DFT results

## V<sub>7</sub>Ir (space group I4/mmm), neutral iridium-site vacancy, periodic cell with 32 atoms
PBEsol results
density of states within about 0.4 eV of the Fermi energy: 1.125 states/eV per atom